Computed values

r²SCAN+rVV10 predicts that 1-octanethiol adsorbed on clean (100)-oriented TiN surface (A = 1.78 nm² per cell) (remark: not checked against measurements) has an E$_{ads}$ of the molecule (negative = bound) of -1.51 eV.
rev-vdW-DF2//r²SCAN+rVV10 predicts that tricarbonyl(1,3-cyclohexadiene)ruthenium adsorbed on bare (110) face of tungsten (A = 1.13 nm² per cell) (remark: this method missed its lab check on desorption) has an E$_{ads}$ of the molecule (negative = bound) of -5.04 eV.
optB88-vdW//r²SCAN+rVV10 predicts that Mo(CO)6 adsorbed on a full inhibitor layer of hexanethiol (bound by HexSH → C6H13* + S* + ½ H2; 2.6 per nm²), less one molecule per cell, on bare (110) face of molybdenum (A = 1.54 nm² per cell) (remark: not checked against measurements; the adsorbed molecule has taken so much charge that it has all but reacted) has an E$_{ads}$ of the molecule (negative = bound) of -4.29 eV.
r²SCAN+rVV10 predicts that MoO2Cl2 adsorbed on a full inhibitor layer of pivalic acid (bound by tBuCOOH + OH* → C5H9O2* + H2O; 2.8 per nm²), less one molecule per cell, on OH-terminated amorphous SiO$_2$ (4.1 OH nm⁻²) (A = 1.45 nm² per cell) (remark: not checked against measurements; one patch of a glass that a learned potential made; the slab has a lower form) has an E$_{ads}$ of the molecule (negative = bound) of -0.66 eV.
r²SCAN+rVV10 predicts that benzotriazole adsorbed on bare (0001) face of ruthenium (A = 1.01 nm² per cell) has an E$_{ads}$ of the molecule (negative = bound) of -3.14 eV.
r²SCAN+rVV10 gives HfCl4 adsorbed on hydroxylated m-ZrO$_2$($\bar{1}$11) slab carrying 4.5 bridging OH per nm² (A = 1.33 nm² per cell) (remark: not checked against measurements; includes a rearrangement of the surface) an E$_{ads}$ of the molecule (negative = bound) of -3.46 eV.
optB88-vdW//r²SCAN+rVV10 gives acetylacetone (enol) adsorbed on amorphous Si3N4 with 4.3 NH2 and 4.3 NH per nm² (1.16 nm² cell) (remark: not checked against measurements; one patch of a glass that a learned potential made; the slab has a lower form) an E$_{ads}$ of the molecule (negative = bound) of -0.85 eV.
ωB97M-V//r²SCAN+rVV10 predicts that bis(cyclopentadienyl)dihydridomolybdenum adsorbed on a full inhibitor layer of bis(dimethylamino)dimethylsilane (bound by SiMe2(NMe2)2 + H* → SiC4H12N* + C2H7N; 1.8 per nm²) on OH-terminated amorphous Al$_2$O$_3$ (7.2 OH nm⁻²) (A = 1.11 nm² per cell) (remark: not checked against measurements; one patch of a glass that a learned potential made; the slab has a lower form) has an E$_{ads}$ of the molecule (negative = bound) of -0.69 eV.
rev-vdW-DF2//r²SCAN+rVV10 gives trichloro(cyclopentadienyl)hafnium adsorbed on bare Cu(111) (0.88 nm² cell) (remark: this method missed its lab check on desorption) an E$_{ads}$ of the molecule (negative = bound) of -0.66 eV.
rev-vdW-DF2//r²SCAN+rVV10 gives tetrakis(dimethylamido)hafnium adsorbed on a full inhibitor layer of acetylacetone (enol) (bound by Hacac + OH* → C5H7O2* + H2O; 4.1 per nm²), less one molecule per cell, on a-MoO$_3$ with 4.1 OH/nm² (Mo native oxide model) (A = 1.46 nm² per cell) (remark: not checked against measurements; includes a rearrangement of the surface; one patch of a glass that a learned potential made; the inhibitor has turned some surface atoms into loose molecules, and may etch) an E$_{ads}$ of the molecule (negative = bound) of -1.00 eV.
rev-vdW-DF2//r²SCAN+rVV10 predicts that Si3H8 adsorbed on amorphous Si2N2O with 1.7 NH2, 3.4 OH and 3.4 NH per nm² (1.18 nm² cell) (remark: not checked against measurements; one patch of a glass that a learned potential made; the slab has a lower form) has an E$_{ads}$ of the molecule (negative = bound) of -0.52 eV.
ωB97M-V//r²SCAN+rVV10 predicts that tetrakis(dimethylamido)hafnium adsorbed on a full inhibitor layer of aniline (bound by aniline + OH* → C6H6N* + H2O; 4.2 per nm²), less one molecule per cell, on OH-terminated amorphous HfO$_2$ (6.7 OH nm⁻²) (A = 1.19 nm² per cell) (remark: not checked against measurements; one patch of a glass that a learned potential made) has an E$_{ads}$ of the molecule (negative = bound) of -1.10 eV.
r²SCAN+rVV10 gives H2 adsorbed on AlN(0001) with θ(NH$_2$) = 0.75 and θ(NH$_3$) = 0.25 on top-layer Al, holding the chemisorbed fragment from N-H* + MoOCl$_4$ → N-MoOCl$_3$* + HCl (A = 1.00 nm² per cell) (remark: not checked against measurements; the polar slab has an unscreened field; the precursor's own reaction is doubtful; the reference surface relaxed to a lower form) an E$_{ads}$ of the molecule (negative = bound) of -0.07 eV.
optB88-vdW//r²SCAN+rVV10 predicts that tetrakis(dimethylamido)hafnium adsorbed on a full inhibitor layer of bis(dimethylamino)dimethylsilane (bound by SiMe2(NMe2)2 + H* → SiC4H12N* + C2H7N; 2.0 per nm²), less one molecule per cell, on OH-terminated amorphous TiO$_2$ (4.1 OH nm⁻²) (A = 1.46 nm² per cell) (remark: not checked against measurements; one patch of a glass that a learned potential made) has an E$_{ads}$ of the molecule (negative = bound) of -2.10 eV.
rev-vdW-DF2//r²SCAN+rVV10 gives bis(ethylcyclopentadienyl)ruthenium adsorbed on a full inhibitor layer of ethanol (bound by EtOH + OH* → C2H5O* + H2O; 4.7 per nm²) on OH-terminated amorphous Ta$_2$O$_5$ (4.7 OH nm⁻²) (A = 1.27 nm² per cell) (remark: not checked against measurements; one patch of a glass that a learned potential made; the slab has a lower form) an E$_{ads}$ of the molecule (negative = bound) of -0.56 eV.
optB88-vdW//r²SCAN+rVV10 gives H2 adsorbed on a-WO$_3$ with 4.1 OH/nm² (W native oxide model) (A = 1.46 nm² per cell) (remark: not checked against measurements; one patch of a glass that a learned potential made) an E$_{ads}$ of the molecule (negative = bound) of -0.11 eV.